DFT results

| compound | space group | case | theory | maximum atomic moment m_max within r²SCAN+U+V [μB] |
|---|---|---|---|---|
| Ni3Ti5Cl24 | C2/m | element: Ti | r2SCAN+U+V (U and V by linear response) | 1.72 |